DFT results

MeCHO adsorbed on amorphous SiO2 with 4.1 F per nm², coverage 0.69 × 10¹⁴ cm⁻², molecular state by r2SCAN+rVV10 (remark: one small patch, and a learned potential made the glass; the surface is metastable, as it has a lower form; at best metastable, as a reacted form is lower in r2SCAN+rVV10) -> closest-contact distance between adsorbate O and surface Si atoms not bonded to each other 3.05 angstrom, largest change in C-C bond length on adsorption -0.009 angstrom, largest change in carbon-oxygen bond length on adsorption 0.009 angstrom, largest change in carbon-hydrogen bond length on adsorption 0.002 angstrom
MeOH adsorbed on Si(100)-(2×1), with one F on each dimer atom, coverage 0.85 × 10¹⁴ cm⁻², molecular state by r2SCAN+rVV10 -> closest-contact distance between adsorbate O and surface Si atoms not bonded to each other 3.00 angstrom, largest change in carbon-oxygen bond length on adsorption 0.017 angstrom, largest change in carbon-hydrogen bond length on adsorption -0.004 angstrom, largest change in oxygen-hydrogen bond length on adsorption 0.003 angstrom